| Compound | Case | Theory | Remark | Result |
|---|---|---|---|---|
| monolayer MoS2, after replacing 11.5 S per nm² by Cl | 1.40 nm² cell | HSE06//r²SCAN+rVV10 | - | vacuum-referenced valence-band maximum (VBM) of the slab -4.95 eV; lowest unoccupied state of the slab, referenced to the vacuum level -3.59 eV |
| F-covered Si(111) with one adatom bound to each topmost Si | etch step (*Si)2SiF2 + HCl(g) → (*Si)SiClF2 + *SiH (HCl breaking the Si-Si back bond; once the site has reacted with 1 F2), 1.15 nm² cell | r²SCAN+rVV10 | an adsorbed atom starts beneath the surface; its k-points omit Γ, so the gap may be too wide | vacuum-referenced highest occupied eigenvalue of the slab prior to the step -6.98 eV; lowest unoccupied orbital energy of the initial slab on the absolute vacuum scale -5.51 eV |
| fluorinated β-Ga2O3(010), with 2.9 terminal F and 8.7 bridging F per nm² | etch step HCl(g) → Cl (on 1 Ga) + H (on 1 F) (HCl splitting its H-Cl bond, starting over Ga and O), 1.37 nm² cell | r²SCAN+rVV10 | the surface is metastable, as it has a lower form | vacuum-referenced highest occupied eigenvalue of the slab prior to the step -8.95 eV; lowest unoccupied orbital energy of the initial slab on the absolute vacuum scale -5.68 eV |
| fluorinated wurtzite ZnO(0001), with 5.6 bridging F per nm² | etch step *ZnF + HF(g) → *ZnF-F + H (on 1 O) (HF splitting its H-F bond), at a site with one O that starts bonded to Zn at 1.93, Zn at 1.93, Zn at 1.93 and Zn at 1.98 Å, 1.08 nm² cell | r²SCAN+rVV10 | the polar slab has an unscreened field | vacuum-referenced highest occupied eigenvalue of the slab prior to the step -6.82 eV; lowest unoccupied orbital energy of the initial slab on the absolute vacuum scale -5.23 eV; transition-state shift in the cell's outward dipole moment, referenced to the surface before the step -0.13 e Å |
| (10-10)-oriented AlN functionalized with a single NH<sub>2</sub> at every surface Al site and a single H at every surface N site | reaction NH2* + aniline → NHPh* + NH3 (surface group's replacement), 0.93 nm² cell | r²SCAN+rVV10 | - | position of the slab's highest filled level on the vacuum scale prior to the reaction step -5.28 eV; position of the initial slab's lowest empty electronic state relative to E<sub>vac</sub> -1.14 eV; Δμ<sub>z</sub> per cell at the TS relative to the surface before reaction (z along the outward normal) -0.18 e Å; Hirshfeld (stockholder) charge of the reacting Al atom in the transition structure 0.47 e |
| a-SiO<sub>2</sub> with a free-OH surface coverage of 1.4 groups/nm² | etch step (*O)3SiF + HF(g) → (*O)2SiF2 + *OH (HF breaking the Si-O back bond, with a neighbouring group of the surface as the proton's relay), at the Si that starts bonded to F at 1.58, O at 1.62, O at 1.64 and O at 1.66 Å, whose 1.62 Å bond breaks, 1.45 nm² cell | r²SCAN+rVV10 | one patch of a glass that a learned potential made; one site of one small amorphous model; the surface is metastable, as it has a lower form | vacuum-referenced highest occupied eigenvalue of the slab prior to the step -8.06 eV; lowest unoccupied orbital energy of the initial slab on the absolute vacuum scale -2.29 eV; shift in the cell's outward dipole moment in the adsorbed-product state, referenced to the surface before the step -0.16 e Å |
| aminated monoclinic HfO2(001), with 3.8 bridging NH2 and 3.8 bridging OH per nm², after replacing 2.8 NH2 per nm² by Cl | 1.05 nm² cell | r²SCAN+rVV10 | a rebuilt layer, which a real surface needn't reach; the starting surface has a lower form | vacuum-referenced valence-band maximum (VBM) of the slab -7.19 eV; lowest unoccupied state of the slab, referenced to the vacuum level -3.01 eV |
| H-covered Ge(110) with one adatom bound to each topmost Ge | etch step (*Ge)(*GeH)2GeH + HF(g) → (*GeH)2GeHF + *GeH (HF breaking the Ge-Ge back bond), 1.36 nm² cell | r²SCAN+rVV10 | its k-points omit Γ, so the gap may be too wide | vacuum-referenced highest occupied eigenvalue of the slab prior to the step -4.97 eV; lowest unoccupied orbital energy of the initial slab on the absolute vacuum scale -2.84 eV |
| β-Si<sub>3</sub>N<sub>4</sub>(0001) slab with 6.0 NH<sub>2</sub> and 6.0 NH surface sites per nm² | reaction N-SiH3* + NH2 → N-SiH2* + NH3 (hydrogen abstraction by a radical; following N-H* + SiH3(NiPr2) → N-SiH3* + HNiPr2; the grafted Si is bonded to one NH of the surface), 1.50 nm² cell | r²SCAN+rVV10 | - | position of the slab's highest filled level on the vacuum scale prior to the reaction step -4.54 eV; position of the initial slab's lowest empty electronic state relative to E<sub>vac</sub> -0.65 eV; Δμ<sub>z</sub> per cell at the TS relative to the surface before reaction (z along the outward normal) 0.17 e Å |
| pristine (11-20) facet of GaN | reaction AlCH3(g) → AlCH3* (adsorption of a growth species), 1.14 nm² cell | r²SCAN+rVV10 | its k-points omit Γ, so the gap may be too wide | highest occupied level of the slab (before adsorption, relative to vacuum) -6.20 eV; lowest unoccupied level of the slab (before adsorption, relative to vacuum) -3.12 eV; highest occupied level of the slab (with the molecule adsorbed, relative to vacuum) -5.07 eV; lowest unoccupied level of the slab (with the molecule adsorbed, relative to vacuum) -2.55 eV |
| initially clean monoclinic ZrO<sub>2</sub>(-111) with 3.0 × 10¹⁴ O atoms per cm² replaced, each by 2 F atoms | 1.33 nm² cell | HSE06//r²SCAN+rVV10 | - | vacuum-referenced valence-band maximum (VBM) of the slab -8.14 eV; lowest unoccupied state of the slab, referenced to the vacuum level -2.98 eV |
| H-terminated 4H-SiC(0001) (one H per surface Si atom) | etch step (*C)3SiH + F(g) → (*C)3Si• + HF(g) (F• taking H), 0.98 nm² cell | r²SCAN+rVV10 | on the hexagonally stacked one of this polytype's two terraces | vacuum-referenced highest occupied eigenvalue of the slab prior to the step -6.14 eV; lowest unoccupied orbital energy of the initial slab on the absolute vacuum scale -3.29 eV; E<sub>HOMO</sub> of the reacted slab (E<sub>vac</sub> = 0, any gas product removed) -5.37 eV; slab LUMO energy vs. vacuum after reaction, with any gas-phase product removed -3.63 eV |